DFT results

When chlorine substituting for tellurium in tetragonal As2 Mg1 Pd7 Te2 (#139) (1/4 substitution) is calculated with HSE06, the density of states within about 0.4 eV of the Fermi level is 0.355 states/eV per atom.